Computed values

Sc5Se6 [C2/m]
functional: DFT (r2SCAN)
remark: metallic, and in good metals electrons carry most of the heat
electronic contribution to the thermal conductivity at 300 K (Wiedemann–Franz law): 21 W m-1 K-1
Pugh's ductility index (B/G): 1.48
P-wave velocity V_P: 5.30 km s⁻¹
shear sound velocity: 3.16 km s⁻¹
average sound velocity: 3.50 km s⁻¹
Debye temperature θ_D: 373 K
κ_L,min: 0.83 W m-1 K-1

NaPrW2O8 [C2/m]
functional: DFT (r2SCAN)
valence-band hole effective mass at an angle of 11° to the reciprocal axis a*: 3.8 mₑ
effective mass of holes in the b direction: 5.8 mₑ
effective hole mass along a direction tilted 11° from the c axis: 44 mₑ